r2SCAN+rVV10 run on one Cs atom on free-standing monolayer 1H-MoTe2 with two Te vacancies, one in each face and as close as they can be, where it lands (remark: this method missed its lab check) finished: perpendicular distance from the mid-plane of the sheet = 3.86 angstrom
r2SCAN+rVV10 run on one F atom on free-standing graphene with a Stone-Wales defect, at the transition state for passing through (remark: bonds of the sheet break open) finished: perpendicular distance to the sheet mid-plane = 0.22 angstrom, partial charge on F (Bader) = -0.65 e, F magnetic moment integrated in the PAW sphere = 0.01 μB, nearest-neighbour F(guest)–C(sheet) separation = 1.38 angstrom, displacement of the most displaced sheet atom = 1.37 angstrom, ΔE_def of the membrane = 6.21 eV
r2SCAN+rVV10 run on one Si atom on free-standing monolayer h-BN with a six-atom hole (one ring), where it lands finished: perpendicular distance to the sheet mid-plane = 0.01 angstrom, partial charge on Si (Bader) = 1.06 e, Si magnetic moment integrated in the PAW sphere = 0.00 μB, nearest-neighbour Si(guest)–N(sheet) separation = 1.71 angstrom, displacement of the most displaced sheet atom = 0.37 angstrom, net spin magnetic moment μ_s = 0.00 μB
r2SCAN+rVV10 run on one Y adatom on free-standing 1L 1H-MoS2 with one substitutional Re (Re_Mo), at the highest point of the minimum-energy path through the sheet finished: perpendicular distance from the mid-plane of the sheet = 0.59 angstrom, atoms-in-molecules (AIM) charge on Y = 1.69 e, Hirshfeld atomic spin moment, Y = 0.00 μB, total spin moment M_tot = 0.0 μB, minimum Y–S separation = 2.43 angstrom, minimum Y–Re separation = 2.59 angstrom